Computed values

With LAK on r2SCAN geometries, we obtain for an O atom (bonded to 3 Ga; 2.98 Å from the defect) at interstitial H (charge -1; as a hydroxyl; nearest metals Ga at 2.4 Å, Ga at 2.5 Å, Zn at 2.8 Å, Ga at 2.9 Å and Ga at 3.1 Å) in glassy InGaZnO4 (remark: such values missed their lab check; a learned potential made the glass; metals trap two of the electrons, and in HSE06 such forms are almost never as stable as charge +1) a C_Q (e²qQ/h) of ¹⁷O of 4.47 MHz. With HSE06 on r2SCAN geometries, we obtain for an O atom (of a hydroxyl; neighbours Zn at 1.99 Å (which has 4 O), Zn at 2.04 Å (4 O), Zn at 2.06 Å (4 O); H at 0.969 Å; 0.97 Å from the defect) at interstitial H (charge -1; as a hydroxyl; nearest metals Zn at 2.5 Å, Zn at 2.5 Å, In at 2.5 Å, Zn at 2.6 Å and Zn at 2.8 Å) in amorphous In-Zn oxide (In:Zn = 1:2) (remark: such values missed their lab check; a learned potential made the glass; metals trap two of the electrons, and in HSE06 such forms are almost never as stable as charge +1) a C_Q (e²qQ/h) of ¹⁷O of -6.61 MHz and an EFG tensor asymmetry of 0.61. Calculations on an O atom (bonded to 1 In and 2 Ga; 3.04 Å from the defect) at an O vacancy (charge +2; the missing O was bonded to 3 In and 1 Ga; nearest metals Ga at 2.1 Å, In at 2.4 Å, In at 2.6 Å, Ga at 3.2 Å and In at 3.3 Å) in In-Ga-O in the amorphous phase (In:Ga at. ratio 2:1) with DFT-r2SCAN (remark: such values missed their lab check; a learned potential made the glass) yield a C_Q (e²qQ/h) of ¹⁷O of 3.86 MHz and an EFG tensor asymmetry of 0.33. With r2SCAN with semicore states, we obtain for an O atom (bonded to 2 In and 2 Zn at 1.94 to 2.26 Å) in amorphous indium gallium zinc oxide with an atomic ratio of In:Ga:Zn = 5:1:3 (defect-free, quenched sample 4) (remark: such values missed their lab check; a learned potential made the glass) a C_Q (e²qQ/h) of ¹⁷O of -0.77 MHz. With LAK on r2SCAN geometries, we obtain for an O atom (of a hydroxyl; neighbours Ga at 1.89 Å (which has 4 O), Zn at 2.15 Å (5 O); H at 0.967 Å; 0.97 Å from the defect) at interstitial H (charge +1; as a hydroxyl; nearest metals Ga at 2.3 Å, Zn at 2.6 Å, Ga at 2.9 Å, In at 3.1 Å and Ga at 3.2 Å) in amorphous indium gallium zinc oxide with an atomic ratio of In:Ga:Zn = 2:2:1 (remark: such values missed their lab check; a learned potential made the glass; includes a lasting rearrangement of the glass) a C_Q (e²qQ/h) of ¹⁷O of 7.25 MHz and an EFG tensor asymmetry of 0.88. With HSE06 on r2SCAN geometries, we obtain for an O atom (bonded to 2 In, 1 Ga and 1 Zn; 3.17 Å from the defect) at interstitial H (charge +1; as a hydroxyl; nearest metals Ga at 2.6 Å, Zn at 2.6 Å, Ga at 2.6 Å, Ga at 2.9 Å and Ga at 3.3 Å) in amorphous indium gallium zinc oxide with an atomic ratio of In:Ga:Zn = 2:3:1 (remark: such values missed their lab check; a learned potential made the glass) a C_Q (e²qQ/h) of ¹⁷O of -3.24 MHz. Calculations on an O atom (bonded to 3 In; 3.91 Å from the defect) at interstitial H (charge +1; as a hydroxyl; nearest metals In at 2.5 Å, In at 2.5 Å, In at 2.6 Å, In at 2.7 Å and In at 2.8 Å) in glassy In2O3 with LAK on r2SCAN geometries (remark: such values missed their lab check; a learned potential made the glass) yield a C_Q (e²qQ/h) of ¹⁷O of 4.88 MHz. With LAK on r2SCAN geometries, we obtain for an O atom (bonded to 4 Zn at 1.93 to 1.98 Å) in amorphous indium gallium zinc oxide with an atomic ratio of In:Ga:Zn = 1:1:4 (defect-free, quenched sample 2) (remark: such values missed their lab check; a learned potential made the glass) a C_Q (e²qQ/h) of ¹⁷O of -2.24 MHz. With LAK on r2SCAN geometries, we obtain for an O atom (bonded to 3 In and 1 Ga; 3.18 Å from the defect) at an O vacancy holding two H (charge 0; as two H on metals; the missing O was bonded to 3 In and 1 Zn; nearest metals In at 2.1 Å, In at 2.1 Å, In at 2.1 Å, In at 3.3 Å and In at 3.8 Å) in amorphous indium gallium zinc oxide with an atomic ratio of In:Ga:Zn = 4:1:1 (remark: such values missed their lab check; a learned potential made the glass; includes a lasting rearrangement of the glass) a C_Q (e²qQ/h) of ¹⁷O of -1.83 MHz. Calculations on an O atom (bonded to 3 Ga; 2.96 Å from the defect) at interstitial H (charge -1; as a hydroxyl; nearest metals Ga at 2.5 Å, Ga at 2.5 Å, Ga at 2.7 Å, Ga at 3.0 Å and Ga at 3.1 Å) in In-Ga-O in the amorphous phase (In:Ga at. ratio 1:5) with DFT-r2SCAN (remark: such values missed their lab check; a learned potential made the glass; metals trap two of the electrons, and in HSE06 such forms are almost never as stable as charge +1; includes a lasting rearrangement of the glass; the sign means little, as η is near 1) yield a C_Q (e²qQ/h) of ¹⁷O of -4.13 MHz and an EFG tensor asymmetry of 0.95. With HSE06 on r2SCAN geometries, we obtain for an O atom (bonded to 1 In and 3 Zn; 3.96 Å from the defect) at an O vacancy (charge +2; the missing O was bonded to 1 In and 3 Ga; nearest metals Ga at 2.2 Å, In at 2.3 Å, Ga at 2.5 Å, Ga at 2.6 Å and Ga at 3.0 Å) in amorphous In-Ga-Zn oxide (In:Ga:Zn = 1:3:2) (remark: such values missed their lab check; a learned potential made the glass) a C_Q (e²qQ/h) of ¹⁷O of 1.61 MHz. With LAK on r2SCAN geometries, we obtain for an O atom (bonded to 3 Ga at 1.85 to 1.96 Å) (the higher in coupling of 2 such) in amorphous Ga2O3 (defect-free, quenched sample 2) (remark: such values missed their lab check; a learned potential made the glass) a C_Q (e²qQ/h) of ¹⁷O of 4.82 MHz. Calculations on an O atom (bonded to 2 Ga and 2 Zn; 3.13 Å from the defect) at an O vacancy holding one H (charge +1; as H on metal; the missing O was bonded to 2 Ga and 2 Zn; nearest metals Zn at 1.8 Å, Zn at 2.0 Å, Ga at 2.5 Å, Zn at 3.0 Å and Ga at 3.0 Å) in amorphous Ga-Zn oxide (Ga:Zn = 1:1) with HSE06 on r2SCAN geometries (remark: such values missed their lab check; a learned potential made the glass; the sign means little, as η is near 1) yield a C_Q (e²qQ/h) of ¹⁷O of 2.89 MHz. With HSE06 on r2SCAN geometries, we obtain for an O atom (bonded to 3 In at 2.05 to 2.18 Å) in amorphous In-Ga-Zn oxide (In:Ga:Zn = 3:1:2) (defect-free, quenched sample 3) (remark: such values missed their lab check; a learned potential made the glass) a C_Q (e²qQ/h) of ¹⁷O of -1.92 MHz. With DFT-r2SCAN, we obtain for an O atom (bonded to 2 Ga and 2 Zn; 3.01 Å from the defect) at interstitial H (charge +1; as a hydroxyl; nearest metals In at 2.5 Å, Ga at 2.7 Å, In at 2.7 Å, In at 2.9 Å and Ga at 2.9 Å) in amorphous indium gallium zinc oxide with an atomic ratio of In:Ga:Zn = 2:1:2 (remark: such values missed their lab check; a learned potential made the glass) a C_Q (e²qQ/h) of ¹⁷O of 3.80 MHz and an EFG tensor asymmetry of 0.72. With DFT-r2SCAN, we obtain for an O atom (bonded to 4 Zn; 2.89 Å from the defect) at an O vacancy holding one H (charge -1; as H on metal; the missing O was bonded to 4 Zn; nearest metals Zn at 1.7 Å, Zn at 2.1 Å, Zn at 2.2 Å, Zn at 2.7 Å and Ga at 3.1 Å) in Ga-Zn-O in the amorphous phase (Ga:Zn at. ratio 1:5) (remark: such values missed their lab check; a learned potential made the glass; it may ionize in a larger cell; metals trap two of the electrons, and in HSE06 such forms are almost never as stable as charge +1) a C_Q (e²qQ/h) of ¹⁷O of 2.63 MHz and an EFG tensor asymmetry of 0.60. With DFT-r2SCAN, we obtain for an O atom (bonded to 3 In; 3.94 Å from the defect) at interstitial H (charge -1; as H on metal; nearest metals In at 1.9 Å, In at 2.2 Å, In at 2.6 Å, In at 3.2 Å and In at 3.3 Å) in amorphous indium gallium zinc oxide with an atomic ratio of In:Ga:Zn = 10:1:1 (remark: such values missed their lab check; a learned potential made the glass; usually not the lowest form at this charge) a C_Q (e²qQ/h) of ¹⁷O of 4.92 MHz and an EFG tensor asymmetry of 0.29. With LAK on r2SCAN geometries, we obtain for an O atom (bonded to 4 In; 3.47 Å from the defect) at an O vacancy holding one H (charge -1; as H on metal; the missing O was bonded to 3 In and 1 Ga; nearest metals In at 1.8 Å, In at 2.4 Å, Ga at 2.6 Å, In at 3.5 Å and In at 3.6 Å) in amorphous indium gallium zinc oxide with an atomic ratio of In:Ga:Zn = 2:1:1 (remark: such values missed their lab check; a learned potential made the glass; it may ionize in a larger cell; metals trap two of the electrons, and in HSE06 such forms are almost never as stable as charge +1; includes a lasting rearrangement of the glass) a C_Q (e²qQ/h) of ¹⁷O of 3.72 MHz. Calculations on an O atom (bonded to 3 Ga; 2.84 Å from the defect) at interstitial H (charge +1; as a hydroxyl; nearest metals Ga at 2.4 Å, Ga at 2.5 Å, Ga at 2.6 Å, Ga at 2.6 Å and In at 2.7 Å) in amorphous In-Ga-Zn oxide (In:Ga:Zn = 1:4:1) with DFT-r2SCAN (remark: such values missed their lab check; a learned potential made the glass) yield a C_Q (e²qQ/h) of ¹⁷O of 4.51 MHz and an EFG tensor asymmetry of 0.61. Calculations on an O atom (bonded to 1 In, 1 Ga and 1 Zn at 1.85 to 2.16 Å) (the higher in coupling of 2 such) in amorphous indium gallium zinc oxide with an atomic ratio of In:Ga:Zn = 3:2:1 (defect-free, quenched sample 1) with LAK on r2SCAN geometries (remark: such values missed their lab check; a learned potential made the glass) yield a C_Q (e²qQ/h) of ¹⁷O of 5.39 MHz. With DFT-r2SCAN, we obtain for an O atom (bonded to 2 In and 2 Zn; 2.42 Å from the defect) at interstitial H (charge -1; as a hydroxyl; nearest metals Zn at 2.3 Å, Zn at 2.4 Å, Zn at 2.8 Å, Zn at 2.8 Å and In at 2.8 Å) in amorphous indium gallium zinc oxide with an atomic ratio of In:Ga:Zn = 5:1:6 (remark: such values missed their lab check; a learned potential made the glass; it may ionize in a larger cell; metals trap two of the electrons, and in HSE06 such forms are almost never as stable as charge +1; includes a lasting rearrangement of the glass) a C_Q (e²qQ/h) of ¹⁷O of -1.89 MHz and an EFG tensor asymmetry of 0.29. With DFT-r2SCAN, we obtain for an O atom (bonded to 3 Ga at 1.85 to 1.93 Å) in In-Ga-O in the amorphous phase (In:Ga at. ratio 1:2) (defect-free, quenched sample 2) (remark: such values missed their lab check; a learned potential made the glass) a C_Q (e²qQ/h) of ¹⁷O of 4.74 MHz and an EFG tensor asymmetry of 0.39. Calculations on an O atom (bonded to 4 Zn at 1.91 to 2.02 Å) in amorphous In-Ga-Zn oxide (In:Ga:Zn = 1:3:6) (defect-free, quenched sample 3) with DFT-r2SCAN (remark: such values missed their lab check; a learned potential made the glass) yield a C_Q (e²qQ/h) of ¹⁷O of -1.80 MHz and an EFG tensor asymmetry of 0.36. With DFT-r2SCAN, we obtain for an O atom (bonded to 2 In and 2 Zn; 3.36 Å from the defect) at an O vacancy holding one H (charge -1; as H on metal; the missing O was bonded to 2 In and 2 Zn; nearest metals Zn at 1.9 Å, In at 1.9 Å, Zn at 2.3 Å, In at 2.6 Å and Zn at 3.7 Å) in amorphous indium gallium zinc oxide with an atomic ratio of In:Ga:Zn = 2:1:3 (remark: such values missed their lab check; a learned potential made the glass; it may ionize in a larger cell; metals trap two of the electrons, and in HSE06 such forms are almost never as stable as charge +1) a C_Q (e²qQ/h) of ¹⁷O of 1.91 MHz and an EFG tensor asymmetry of 0.75.